{"formula": "MgHgTe2", "sg": "P-4m2", "xc": "r2SCAN+rVV10", "density [g/cm³]": 5.86, "energy above competing phases [meV/atom]": 15, "cohesive energy [eV/atom]": 2.47}
{"formula": "orthorhombic CdHg2Te2Se", "sg": "Cmc2_1", "xc": "DFT-r2SCAN", "density [g/cm³]": 7.05, "energy above competing phases [meV/atom]": 37, "cohesive energy [eV/atom]": 1.86}
{"formula": "HfMnGe", "sg": "Pnma", "xc": "DFT-r2SCAN", "density [g/cm³]": 10.27, "energy above competing phases [meV/atom]": 9, "cohesive energy [eV/atom]": 5.11, "states at Fermi level [per eV per atom]": 0.26}
{"formula": "monoclinic GaFe6", "sg": "C2/m", "xc": "DFT-r2SCAN", "density [g/cm³]": 8.04, "energy above competing phases [meV/atom]": 1, "cohesive energy [eV/atom]": 4.48, "states at Fermi level [per eV per atom]": 0.51}
{"formula": "CdAl4P4Se", "sg": "R3m", "xc": "DFT-r2SCAN", "density [g/cm³]": 3.22, "energy above competing phases [meV/atom]": 32, "cohesive energy [eV/atom]": 3.87}
{"formula": "tetragonal SnNbZr", "sg": "I4/mmm", "xc": "DFT-r2SCAN", "density [g/cm³]": 7.89, "energy above competing phases [meV/atom]": -10, "cohesive energy [eV/atom]": 5.59, "states at Fermi level [per eV per atom]": 0.50}
{"formula": "NaCl-type lithium bromide", "xc": "DFT-r2SCAN", "density [g/cm³]": 3.51, "energy above competing phases [meV/atom]": 7, "cohesive energy [eV/atom]": 3.19, "experimental value": "density 3.47 g/cm³ (single crystal, 298 K), cohesive energy 622.48 kJ/mol (standard enthalpy of atomisation at 298 K)"}
{"formula": "monoclinic strontium dialuminate", "sg": "C2/c", "xc": "DFT-r2SCAN", "density [g/cm³]": 3.25, "energy above competing phases [meV/atom]": 13, "cohesive energy [eV/atom]": 6.32, "experimental value": "SrAl4O7 (β, orthorhombic, Cmme): density 4.84 g/cm³ (single crystal, X-ray density, phase prepared at high pressure)"}
{"formula": "cubic Ga5Sc3O12", "sg": "Ia-3d", "xc": "DFT-r2SCAN", "density [g/cm³]": 5.26, "energy above competing phases [meV/atom]": 51, "cohesive energy [eV/atom]": 5.72}
{"formula": "monoclinic WV2O8", "sg": "Cm", "xc": "r2SCAN+U", "density [g/cm³]": 4.82, "energy above competing phases [meV/atom]": 21}
{"formula": "cubic potassium hexafluorophosphate", "sg": "Fm-3m", "xc": "DFT-r2SCAN", "density [g/cm³]": 1.99, "energy above competing phases [meV/atom]": 32, "cohesive energy [eV/atom]": 4.18, "experimental value": "KPF6 (phase not stated): density 2.55 g/cm³ (298 K)"}
{"formula": "Mn2Fe3W(PO4)6", "sg": "R3", "xc": "r2SCAN+U", "density [g/cm³]": 3.81, "energy above competing phases [meV/atom]": 15}